First-principles data

Within PBEsol, zircon ScVO4 is found to have a ΔHf of -3.0 eV atom⁻¹.